DFT results

Within LAK on r2SCAN geometries, an O atom (neighbours Ga at 1.84 Å (which has 4 O), Zn at 1.92 Å (3 O), Zn at 1.94 Å (5 O); 2.42 Å from the defect) at interstitial H (charge 0; as H on metal; nearest metals Zn at 1.7 Å, Zn at 2.0 Å, Ga at 2.7 Å, Zn at 2.9 Å and In at 3.2 Å) in InGaZnO4 (amorphous) (remark: a learned potential made the glass; this form is never the stable one in HSE06) is found to have an oxygen-17 isotropic hyperfine coupling (HFC) of -38.4 MHz, a ¹⁷O hyperfine principal value (smallest in magnitude) of -13.4 MHz, an intermediate-magnitude ¹⁷O A-tensor principal component of -13.6 MHz and a largest-magnitude principal value of the ¹⁷O hyperfine tensor of -88.2 MHz.